[DFT (r2SCAN)] non-crystalline In-Zn oxide of metal composition In:Zn = 1:3, Zn atom (bonded to 4 O; 3.50 Å from the defect) at an O vacancy with one H 3.5 Å away (charge -1; as H on metal; the missing O was bonded to 1 In and 3 Zn; the metals nearest to the vacant site are Zn at 1.5 Å, Zn at 2.0 Å, Zn at 2.1 Å, In at 2.1 Å and In at 3.5 Å) (remark: such values missed their lab check; a learned potential made the glass; it may ionize in a larger cell; metals trap two of the electrons, and in HSE06 such forms are almost never as stable as charge +1): nuclear quadrupole coupling constant C_Q of ⁶⁷Zn = 27.6 MHz, quadrupolar asymmetry = 0.55
[HSE06 on r²SCAN geometries] amorphous oxide with a metal composition of In:Ga:Zn = 1:1:2, Zn atom (bonded to 4 O; 3.13 Å from the defect) at interstitial H (charge +1; as a hydroxyl; nearest metals Ga at 2.5 Å, In at 2.6 Å, In at 2.7 Å, Ga at 2.9 Å and Zn at 3.0 Å) (remark: such values missed their lab check; a learned potential made the glass): nuclear quadrupole coupling constant C_Q of ⁶⁷Zn = -26.0 MHz
[r²SCAN-D4/SMD//B3LYP-D4] the aqueous cleavage of the Si-H bond of SiH(SiH3)(OH)-H (a cluster model of silicon) by HF2⁻, 3 further explicit waters, etchant at 1 mol/L, associative path (remark: this method missed its lab check): reactant-complex free energy at 25 °C, referenced to the free reactants = 13.3 kJ/mol, ΔG‡(TS1) vs. separated reactants (Si–F formation, 25 °C) = 48.1 kJ/mol, ΔG of the adduct intermediate with respect to the separate reactants at 25 °C = 29.9 kJ/mol, ΔG(TS2, Si–H cleavage + H transfer) vs. separated reactants at 25 °C = 35.0 kJ/mol, Gibbs free energy of the product complex relative to the separated reactants at 25 °C = -83.6 kJ/mol
[r²SCAN+rVV10] Si0.5Ge0.5(100), with OH on each dimer's Si and H on its Ge, on alternate sides of the row, band of the C-H stretch of CH3 bonded to N (one mode per cell) at the reacting site after the step O-H* + Hf(NMe2)4 → O-Hf(NMe2)3* + HNMe2, 1.2 nm² surface cell (remark: one random arrangement of the alloy; the product may have lower forms): bond length averaged over the stretching bonds = 1.101 Å, axial component of the bond's Cartesian interatomic force constant = 27.6 eV/Å²
[r²SCAN+rVV10] bare Si(100), with buckled dimers (p(2×2)), band of the bend of CH bonded to two C and Hf (the 5th highest in wavenumber of 6 such; 2 modes per cell) at the reacting site after the step HfCp(NMe2)3 → Hf(C5H5)(NMe2)2* + NMe2*, 1.2 nm² cell (remark: the product may have lower forms): ν̃_harm of the band's lowest-wavenumber component = 924 cm⁻¹, ω_harm (highest mode of the band) = 949 cm⁻¹
[r²SCAN+rVV10 on rescaled rev-vdW-DF2 geometries] single S_Si defect in the first atomic layer of Ni/Si-terminated NiSi(010), c > a > b cell setting (remark: the same calculation in rev-vdW-DF2 missed its lab check on pure metals): substitution energy of S for Si (S referenced to gas-phase H2S minus H2, Si to solid Si) = -0.84 eV, E_segr from a like site at 5.0 Å depth to this site (negative if exothermic) = -1.84 eV
[r²SCAN+rVV10] parallel bilayer of CdI2-type ZnBr2 on PtSe2 with its upper layer shifted 5/6 of the cell's long diagonal from AbC CaB stacking, commensurate cell strained to a common lattice, A/B/C lettering from the lowest plane up, upper case for anions, AbC AbC at a shift of 1/3 (remark: not checked against measurements): ΔE relative to AbC AbC stacking = 37.64 meV per unit cell, interlayer distance between facing atomic planes = 3.593 Å, Δφ (electrostatic potential in vacuum, above minus below) = 112.7 mV
[harmonic transition-state theory on RPBE//rev-vdW-DF2] reaction Al(CH3CH(CH2)CH3)(iPr-amd)* → Al(iPr-amd)* + CH3CH(CH2)CH3* on Al/Cu-terminated θ-CuAl2(101), iPr-amd: N,N'-diisopropylacetamidinate: log10 of the forward rate constant in s⁻¹ at 200 °C = 9.5, log10 of the forward rate constant in s⁻¹ at 300 °C = 10.2, log10 of the forward rate constant in s⁻¹ at 400 °C = 10.8, log10 k_b (s⁻¹ per site, unit coverages) at 300 °C = 6.2
[rev-vdW-DF2] single Sb atom adsorbed on monolayer 1T-ZrS2 (remark: the same calculation in r2SCAN+rVV10 missed its lab check on barriers; assumes that the spin changes freely along the path): surface migration energy by the hopping mechanism, easiest direction = 0.340 eV
[rev-vdW-DF2//r²SCAN+rVV10] GaN(10-10) with NH2 singly capping each uppermost Ga and H singly capping each uppermost N, at an adsorbed HCl loading of 8.1 per nm², removal of one surface atom as GaCl3(g), 0.99 nm² supercell (remark: not checked against measurements; an upper bound): E_removal (easiest site found, any ligands from the surface) = 3.60 eV
[r²SCAN+rVV10 on r²SCAN geometries] Zr interstitial in a-Si3N4, total cell charge 0, mean over cells of the lowest-energy site (remark: not checked against measurements; a learned potential made the glass; the guest binds to a flaw of the glass in some cells): heat of solution relative to bulk Zr = -0.68 eV, dissolution energy with respect to a free Zr atom = -6.63 eV
[hybrid DFT (HSE06)] monoclinic HfO2 (P21/c), Sn on Hf's site next to interstitial N, in its lowest form at each charge (remark: not checked against measurements): change in charged-state formation energy at E_F = VBM, q = -1, hydrostatic ΔV/V = -1.5% = 73 meV, change in charged-state formation energy at E_F = VBM, q = -1, hydrostatic ΔV/V = +1.5% = -61 meV, change in defect formation energy at -2% biaxial strain in the (001) plane for charge state -1, with the Fermi level at the VBM = 342 meV, change in defect formation energy at +2% biaxial strain in the (001) plane for charge state -1, with the Fermi level at the VBM = -280 meV, change in defect formation energy at -1% strain under uniaxial stress along [100], charge state -1, Fermi level at the VBM = 38 meV, change in defect formation energy at +1% strain under uniaxial stress along [100], charge state -1, Fermi level at the VBM = -36 meV
[DFT (r2SCAN)] additional Cl atom in a-W2C, average over simulation cells, zero-point energy not included (remark: not checked against measurements; the glass itself settled at a saddle, which makes this unsure; for H in metallic glasses such barriers are mostly above the measured ones; a learned potential made the glass): activation energy for permeation per atom relative to Cl2 gas = 5.44 eV
[r²SCAN+rVV10] Ge(111), with one H on each top Ge atom, etch step (*Ge)SiH(OH)2 + H2O(g) → *GeH + SiH(OH)3(g) (H2O breaking the last Si-Ge back bond), 1.25 nm² cell: change in surface-normal dipole per cell at the TS vs. the pre-reaction surface (outward positive) = 0.43 e Å, transition-state Hirshfeld charge of the reacting germanium atom = -0.09 e, transition-state Hirshfeld charge of the reacting silicon atom = 0.47 e, transition-state Hirshfeld charge of the reacting oxygen atom = -0.11 e, transition-state Hirshfeld charge of the reacting hydrogen atom = 0.14 e, shift in the out-of-plane dipole per cell relative to the pre-step surface (positive toward vacuum, after reaction and loss of any volatile product) = 0.23 e Å
[transition-state theory with Eckart tunneling on ωB97M-V//ωB97X-D3(BJ)] abstraction reaction Ti(CH3)Cl3 + SiCl3 → Ti(CH3)Cl2 + SiCl4 in the gas phase (remark: not checked against measurements): log10(k_∞/k_coll) at 100 °C = -6.9, log10(k_∞/k_coll) at 200 °C = -6.8, log10(k_∞/k_coll) at 300 °C = -6.7, log10(k_∞/k_coll) at 400 °C = -6.6
[r²SCAN+rVV10] Hf0.5Zr0.5O2:Al,H (antipolar Pbca, Al = 6.25% of cations, H = 3.12% of anions), zero external stress, random alloy modelled by one Hf15Zr15Al2O62H2 SQS: effective coordination number of hydrogen = 3.0, mean bond length around H = 2.090 Å, effective coordination number of oxygen = 3.4, mean bond length around O = 2.121 Å
[harmonic transition-state theory on optB88-vdW//rev-vdW-DF2] Si2H6(ads) → SiH3SiH2(ads) + H(ads) on Mo3Si(110) (Si termination, Si precoverage 8.9 nm⁻²), supercell area of 1.35 nm² (remark: the same calculation in rev-vdW-DF2 missed its lab check on clean surfaces' barriers): log10 of the forward rate constant in s⁻¹ at 200 °C = 5.7, log10 of the forward rate constant in s⁻¹ at 300 °C = 6.7, log10 of the forward rate constant in s⁻¹ at 400 °C = 7.5, log10 k_b (s⁻¹ per site, unit coverages) at 300 °C = 0.4, log10 of the reactive sticking coefficient at 300 °C = -3.6
[rev-vdW-DF2] adsorbate-free Nb(110) surface, ordered monolayer of the phosphonic acid C12H27O3P (R-PO(OH)2 → RPO3H* + ½ H2, R = dodecyl), 2-molecule cell, 3.72 molecules/nm²: no. of gauche bonds in tails = 0 per cell, average number of molecule–surface bonds = 3 per molecule, mean d(O_mol–Nb_surf) = 2.26 Å
[r²SCAN on r²SCAN+rVV10 geometries] hydroxylated α-Al2O3(0001) surface with 15.3 bridging OH groups per nm², O atom (in CH3AlClO3; bonded to 2 O; accepting an H bond from O) of the adsorbed product of the step O-AlMeCl* + O3 → O-AlCl(OOOMe)* (earlier: AlMe2Cl monomer binds at O-H and loses Me as CH4), coverage = 0.73/nm2 (remark: the product may have lower forms; less sure, as electrons probably drifted into a level that the hole pulls down): Q_Bader of O (final state, incl. core-hole charge) = -0.03 e, number of electrons gained by the adsorbate on core-hole formation from Bader analysis, which overestimates the charge transfer = 0.17
[DFT (r2SCAN)] amorphous Ga-Zn oxide (Ga:Zn = 1:5), Zn atom (bonded to 4 O; 3.26 Å from the defect) at an O vacancy holding one H (charge +1; as H on metal; the missing O was bonded to 5 Zn; nearest metals Zn at 1.9 Å, Zn at 2.3 Å, Zn at 2.3 Å, Zn at 2.4 Å and Zn at 2.7 Å) (remark: not checked against measurements; a learned potential made the glass; without the cell's charged background, about 0.2 eV higher per unit of positive charge; with the core hole its sign may differ): initial-state Zn 1s core-level binding energy shift relative to the Zn average in the defect-free film = -0.62 eV, initial-state Zn 1s core-level binding energy shift relative to the same atom in the defect-free structure = -0.16 eV
[DFT (LDA)] Si-doped zinc-blende Zn0.67Mg0.33O (2.08% of cation sites) with 2.08% compensating cation vacancies, zero external stress, random alloy modelled by one Zn30Mg16SiO48 SQS (remark: not checked against measurements): lattice constant a = 4.493 Å
[r²SCAN with HSE06 band edges] cubic MgZn3Se4 (P-43m), Pd_Mg defect, chemically ordered alloy (remark: less sure for a partly filled d or f shell; the host's gap may be too narrow): (+/0) defect level above the top of the valence band = 0.76 eV, (+/0) defect level below the bottom of the conduction band = 1.88 eV, (0/-) defect level above the top of the valence band = 1.59 eV, (0/-) defect level below the bottom of the conduction band = 1.05 eV
[DFT (r2SCAN)] N on O's site with added H near the interface of amorphous Al2O3 on amorphous InGa3Zn2O8, 6.3 Å into the amorphous InGa3Zn2O8 from interface 1 (remark: one site in one model; a metastable level in HSE06; the glass itself may hold the carrier; the same calculation in HSE06 missed its lab check): E(+1/0) − E_V, with E_V of amorphous InGa3Zn2O8 = 0.91 eV
[r²SCAN on HSE06 geometries] beta-Ga2O3 (C2/m), Li on Ga's site next to N on O's site, charge 0, spin 1/2, on the O site with 3 Ga at a mean 1.91 Å and the Ga site with 6 O at a mean 2.00 Å, about C1 symmetry, nucleus: Ga with 5 O at 1.94 to 2.03 Å and 1 N at 2.11 Å, 2.11 Å from the atom with the most spin: ⁶⁹Ga nuclear quadrupole coupling eQV_zz/h = 12.9 MHz, Voronoi atomic spin population ρ = -0.004 electrons
[a mean-field microkinetic model on r²SCAN+rVV10//rev-vdW-DF2 (worse than guessing on published processes)] thermal Ni2Al3 ALD on Al-terminated Ni2Al3(10-11) with the β-diketonate precursor Ni(acac)2 pulsed before the co-reactant AlH(CH3)2, doses: 10 Pa for 2 s then 100 Pa for 10 s, with 5 s purges, acac: acetylacetonate (remark: this model missed its lab check; the precursor already loosens a ligand as it lands; the model has no sink for the precursor's carbon, so any that stays limits growth; the cycles deposit an excess of the co-reactant's metal, with solid Al2O3 favoured; the co-reactant alone keeps depositing its own metal; not yet steady): net growth per cycle (GPC) of Al at 200 °C = 22 atoms/nm², net growth per cycle (GPC) of Ni at 200 °C = 0.00 atoms/nm², net growth per cycle (GPC) of Al at 300 °C = 48000 atoms/nm², net growth per cycle (GPC) of Ni at 300 °C = 0.00 atoms/nm², net growth per cycle (GPC) of Al at 400 °C = 1.4e+06 atoms/nm², net growth per cycle (GPC) of Ni at 400 °C = 0.00 atoms/nm²
[r²SCAN molecular dynamics] F-modified W(110) (4.7 F nm⁻² added to the bare surface), recoil ejection of W from the surface, outward kick perpendicular to the surface on the W atom (10 W-W plus 1 W-F surface bonds, 1.59 Å below the top atom), 0.85 nm² supercell at 0 K, one trajectory after 11.67 eV recoil: potential energy change at 157.01 fs = 9.35 eV, potential energy change at 199.51 fs = 9.57 eV, potential energy change at 245.27 fs = 9.62 eV
[r²SCAN ΔSCF on r²SCAN+rVV10 geometries] clean monoclinic ZrO2(-111) slab, Hf atom (in C4H12HfN2; bonded to 2 N, and to 3 O of the surface) of the adsorbed product of the step Hf(NMe2)3* → Hf(NMe2)2* + NMe2* (earlier: Hf(NMe2)4 dissociates at its bond to NMe2), coverage = 0.75/nm2 (remark: not checked against measurements; the product may have lower forms; less sure for a transition metal in a compound): XPS chemical shift of Hf 4f7/2 with respect to Hf bonded to 4 N in TDMAHf vapor = 1.55 eV, Hf 4f7/2 ΔBE (initial state) relative to Hf bonded to 4 N in gaseous tetrakis(dimethylamino)hafnium = 2.58 eV, final-state part of the Hf 4f7/2 CLS vs. Hf bonded to 4 N in gas-phase TDMAH = -1.03 eV
[binary-encounter-Bethe (BEB) theory on G0W0 levels//ωB97X-D3(BJ)] gaseous WF4Cl2, name: dichlorotetrafluorotungsten (remark: not checked against measurements): σ_ion (total, electron impact, 15 eV) = 0.791 Å², σ_ion (total, electron impact, 20 eV) = 3.47 Å², σ_ion (total, electron impact, 30 eV) = 8.25 Å², σ_ion (total, electron impact, 50 eV) = 12.8 Å², σ_ion (total, electron impact, 70 eV) = 14.4 Å², σ_ion (total, electron impact, 100 eV) = 14.7 Å²
[dielectric-dependent range-separated hybrid r²SCAN] isolated F adatom on a freestanding 2H-phase WS2 monolayer biaxially stretched by 4%: q at E_F = E_VBM + E_g/2 = 0.00 e, maximum stable charge state = 1 e, lowest stable charge state = -1 e
[HSE06 on r²SCAN geometries] non-crystalline Ga-Zn oxide of metal composition Ga:Zn = 1:1, O atom (bonded to 2 Ga and 1 Zn; 3.25 Å from the defect) at interstitial H (charge -1; as a hydroxyl; nearest metals Zn at 2.4 Å, Zn at 2.5 Å, Ga at 2.6 Å, Zn at 2.7 Å and Ga at 2.9 Å) (remark: such values missed their lab check; a learned potential made the glass; metals trap two of the electrons): electric quadrupole coupling constant C_Q of the O-17 nucleus = 5.70 MHz
[rev-vdW-DF2] Ru(PhEt)(chd) adsorbed on Ru(10-15) precovered with 11.8 H per nm², 1.69 nm² cell, PhEt: ethylbenzene, chd: 1,3-cyclohexadiene (remark: this method missed its lab check on clean surfaces; an adsorbate's ring lies on the surface, and has nearly left its metal; a bond is so stretched that an adsorbate may be little more than its pieces; an adsorbed state may be short-lived): change in adsorption energy relative to the clean surface (positive = weaker binding) = 1.71 eV
[HSE06 ΔSCF on r²SCAN+rVV10 geometries] pristine AlN(10-10), C atom (in C2H6N; bonded to 3 H and N; one of 2 alike) of reacted Ta(NMe2)5 (split into C8H24N4Ta (on Al and N) and C2H6N (on Al)), coverage = 0.59/nm2 (remark: its lab check passed, but had no case like this; other products may be lower): binding energy E_b of the carbon 1s level with respect to the vacuum level of the surface without adsorbates (calibrated to one measured line) = 290.10 eV